crystal	space group	system	theory	WGP extinction ratio at 365 nm [dB]	wire-grid transmission for the passed polarisation at 365 nm [%]
Tb3ThN4	Cmmm	-	Meep, on r2SCAN	10.3	76
lautite (CuAsS)	-	-	Meep, on r2SCAN	28.7	65
Ag7Pt	#225	-	Meep, on r2SCAN	15.1	59
Sc3SiC	#127	-	Meep, on r2SCAN	37.7	63
Nd4CS2	Cmmm	-	Meep, on r2SCAN	14.7	66
CuCrTiS4	Imma	-	Meep, on r2SCAN	21.8	68
TaGdB4	#55	-	Meep, on r2SCAN	29.2	65
Pd2Dy3Ge3	#63	-	Meep, on r2SCAN	25.5	65
perovskite NbCaO3	-	-	Meep, on r2SCAN	1.9	89
Cu4Sc3Si4	#71	gap: HSE06, wavelength: 365, period: 100, width: 30, height: 150	Meep, on PBEsol	30.9	65
Sc2Al	P63/mmc	-	Meep, on r2SCAN	24.0	65
V5S8	#12	-	Meep, on r2SCAN+rVV10 with the gap of HSE06	22.1	69
Al9Rh3Nd2	#63	-	Meep, on r2SCAN	35.7	65
Sc5Sb4Se	Immm	-	Meep, on r2SCAN	27.7	65
AuBaSi	#187	-	Meep, on r2SCAN	12.6	65
SnLa2Se	#166	-	Meep, on r2SCAN	17.9	66
Zr4CN3	R-3m	-	Meep, on r2SCAN	7.0	75
Nb	-	-	Meep, on r2SCAN	32.9	66
Cu5Pd7Y	#44	-	Meep, on r2SCAN	29.2	68
Ga4C3	#166	-	Meep, on r2SCAN with the gap of HSE06	8.4	83
Co10Sr12O27	#1	gap: own, wavelength: 365, period: 100, width: 30, height: 150	Meep, on r2SCAN+U	5.9	83
Al3Fe7	#12	-	Meep, on r2SCAN+rVV10	24.9	66
Pt7Mn3	#12	-	Meep, on r2SCAN	31.7	69
In2SnTe	I-42d	gap: own, wavelength: 365, period: 100, width: 30, height: 150	Meep, on r2SCAN+rVV10	36.1	63